First-principles data

- MnInSn2S5 (space group P2_1, No. 4): r2SCAN+rVV10 bulk modulus B0 26 GPa